Calculated properties

a bilayer of GaSe-type GaInSe2 (Se-Ga-In-Se from the bottom) midway between AbbA BaaB and AbbA CbbC stacking, sites lettered from the bottom, anions in capitals by rev-vdW-DF2 (remark: not checked against measurements) → Δφ (electrostatic potential in vacuum, above minus below) -366.0 mV
a bilayer of WSiGeN4 (N-Ge-N-W-N-Si-N from the bottom) on WSi2N4 midway between AbBcBbA BcCaCcB and AbBcBbA CaAbAaC stacking, sites lettered from the bottom, anions in capitals, strained to a common lattice by HSE06-D3(BJ) on r²SCAN+rVV10 geometries (remark: not checked against measurements) → Δφ (electrostatic potential in vacuum, above minus below) 572.1 mV
bilayer of GaSe-type Ga2SeTe (Se-Ga-Ga-Te from the bottom) on SnSe2 in AbC BccB stacking, bottom-up stacking notation, uppercase anions, strained into a commensurate 1×1 cell by HSE06-D3(BJ) on r²SCAN+rVV10 geometries (remark: not checked against measurements) → Δφ (electrostatic potential in vacuum, above minus below) 384.7 mV
antiparallel bilayer of Bi2SeTe2 in AbCaB CbAcB stacking, stacking listed bottom to top, anions in uppercase by HSE06-D3(BJ) on r²SCAN+rVV10 geometries (remark: not checked against measurements) → Δφ (electrostatic potential in vacuum, above minus below) 36.5 mV
bilayer of GaSe-type Ga2SSe (S-Ga-Ga-Se from the bottom) on SnS2 in AbC BccB stacking, bottom-up stacking notation, uppercase anions, strained into a commensurate 1×1 cell by rev-vdW-DF2 (remark: not checked against measurements) → Δφ (electrostatic potential in vacuum, above minus below) 324.8 mV, ω_shear (rigid layers) 16.3 cm-1, interlayer breathing mode frequency in the rigid-layer approximation 30.6 cm-1
bilayer of PtSSe (Se-Pt-S from the bottom) on PtSSe (S-Pt-Se from the bottom) in AbC AcB stacking, stacking listed bottom to top, anions in uppercase by HSE06-D3(BJ) on r²SCAN+rVV10 geometries (remark: not checked against measurements) → Δφ (electrostatic potential in vacuum, above minus below) 77.1 mV
PtSe2-supported ZrSSe layer (Se-Zr-S upward) in AbC BaC registry, bottom-up stacking notation, uppercase anions, strained into a commensurate 1×1 cell by rev-vdW-DF2 (remark: not checked against measurements) → Δφ (electrostatic potential in vacuum, above minus below) 0.8 mV, ω_shear (rigid layers) 17.1 cm-1, interlayer breathing mode frequency in the rigid-layer approximation 32.3 cm-1
single-layer SnSe2 capped with an oppositely oriented MgBr2 monolayer in the AbC BaC arrangement, bottom-up stacking notation, uppercase anions, strained into a commensurate 1×1 cell by rev-vdW-DF2 (remark: not checked against measurements) → Δφ (electrostatic potential in vacuum, above minus below) 138.0 mV, ω_shear (rigid layers) 14.1 cm-1, interlayer breathing mode frequency in the rigid-layer approximation 28.4 cm-1
vertically stacked bilayer of PtSSe over ZrS2 (PtSSe ordered S-Pt-Se from below) in AbC CbA stacking, bottom-up stacking notation, uppercase anions, strained into a commensurate 1×1 cell by optB86b-vdW (remark: not checked against measurements) → Δφ (electrostatic potential in vacuum, above minus below) 884.0 mV
bilayer of GaSe-type Ga2SSe (S-Ga-Ga-Se from the bottom) on H-MoTe2 in AbA AbbA stacking, bottom-up stacking notation, uppercase anions, strained into a commensurate 1×1 cell by optB86b-vdW (remark: not checked against measurements) → Δφ (electrostatic potential in vacuum, above minus below) 258.1 mV
parallel bilayer of CdI2-type ZnBr2 on SnSe2 midway between AbC AbC and AbC BcA stacking, bottom-up stacking notation, uppercase anions, strained into a commensurate 1×1 cell by HSE06-D3(BJ) on r²SCAN+rVV10 geometries (remark: not checked against measurements) → Δφ (electrostatic potential in vacuum, above minus below) 66.9 mV
bilayer of BiTeBr (Te-Bi-Br from the bottom) midway between AbC AcB and AbC BaC stacking, stacking listed bottom to top, anions in uppercase by HSE06-D3(BJ) on r²SCAN+rVV10 geometries (remark: not checked against measurements) → Δφ (electrostatic potential in vacuum, above minus below) -1712.1 mV
ZrSe2-supported SnSSe layer (S-Sn-Se upward) in AbC BaC registry, bottom-up stacking notation, uppercase anions, strained into a commensurate 1×1 cell by rev-vdW-DF2 (remark: not checked against measurements) → Δφ (electrostatic potential in vacuum, above minus below) 173.8 mV, ω_shear (rigid layers) 14.0 cm-1, interlayer breathing mode frequency in the rigid-layer approximation 30.5 cm-1
a parallel bilayer of GaSe-type AlSe on PtSe2 in AbC CaaC stacking, sites lettered from the bottom, anions in capitals, strained to a common lattice by optB86b-vdW (remark: not checked against measurements) → Δφ (electrostatic potential in vacuum, above minus below) 114.8 mV
a bilayer of PtSSe (Se-Pt-S from the bottom) on HfS2 in AbC AcB stacking, sites lettered from the bottom, anions in capitals, strained to a common lattice by rev-vdW-DF2 (remark: not checked against measurements) → Δφ (electrostatic potential in vacuum, above minus below) -715.0 mV, ω_shear (rigid layers) 15.0 cm-1, interlayer breathing mode frequency in the rigid-layer approximation 29.8 cm-1
HfS2-supported HfSSe layer (S-Hf-Se upward) in AbC CaB registry, bottom-up stacking notation, uppercase anions, strained into a commensurate 1×1 cell by rev-vdW-DF2 (remark: not checked against measurements) → Δφ (electrostatic potential in vacuum, above minus below) -4.1 mV
ZrS2-supported HfSSe layer (Se-Hf-S upward) in AbC AcB registry, bottom-up stacking notation, uppercase anions, strained into a commensurate 1×1 cell by rev-vdW-DF2 (remark: not checked against measurements) → Δφ (electrostatic potential in vacuum, above minus below) 104.6 mV, ω_shear (rigid layers) 15.4 cm-1, interlayer breathing mode frequency in the rigid-layer approximation 35.3 cm-1
SnSe2-supported SnSSe layer (S-Sn-Se upward) in AbC AcB registry, bottom-up stacking notation, uppercase anions, strained into a commensurate 1×1 cell by HSE06-D3(BJ) on r²SCAN+rVV10 geometries (remark: not checked against measurements) → Δφ (electrostatic potential in vacuum, above minus below) 282.6 mV
bilayer of GaSe-type Ga2SSe (S-Ga-Ga-Se from the bottom) on PtSe2 in AbC AbbA stacking, bottom-up stacking notation, uppercase anions, strained into a commensurate 1×1 cell by optB86b-vdW (remark: not checked against measurements) → Δφ (electrostatic potential in vacuum, above minus below) 390.2 mV, ω_shear (rigid layers) 17.2 cm-1, interlayer breathing mode frequency in the rigid-layer approximation 23.6 cm-1
van der Waals bilayer of WSSe in AbA BcB registry with the S sides of its two S-W-Se layers facing each other, out-of-plane pressure of 4 GPa, stacking labeled bottom to top, anions in uppercase by HSE06-D3(BJ) on r²SCAN+rVV10 geometries (remark: not checked against measurements) → Δφ (electrostatic potential in vacuum, above minus below) -112.1 mV
bilayer of GaSe-type Ga2SeTe (Se-Ga-Ga-Te from the bottom) on ZrSe2 in AbC CaaC stacking, bottom-up stacking notation, uppercase anions, strained into a commensurate 1×1 cell by optB86b-vdW (remark: not checked against measurements; rough, as the gap is nearly or fully closed) → Δφ (electrostatic potential in vacuum, above minus below) 488.9 mV
4 layers of GaS stacked AbbA CaaC AbbA BaaB (anion sites in capitals), stacking listed bottom to top, anions in uppercase by HSE06-D3(BJ) on r²SCAN+rVV10 geometries (remark: not checked against measurements) → Δφ (electrostatic potential in vacuum, above minus below) -0.4 mV, out-of-plane dipole moment per unit area P_2D (positive upward) -0.004 pC/m
a bilayer of α-In2Se3-type In2S3 (fourfold side down) on α-In2Se3-type In2S3 (fourfold side up) in AcBbA BcCaB stacking, at +4% biaxial strain, sites lettered from the bottom, anions in capitals by HSE06-D3(BJ) on r²SCAN+rVV10 geometries (remark: not checked against measurements) → Δφ (electrostatic potential in vacuum, above minus below) 73.3 mV
an antiparallel bilayer of GaSe-type AlS on GaS midway between AbbA BaaB and AbbA CbbC stacking, sites lettered from the bottom, anions in capitals, strained to a common lattice by HSE06-D3(BJ) on r²SCAN+rVV10 geometries (remark: not checked against measurements) → Δφ (electrostatic potential in vacuum, above minus below) 16.4 mV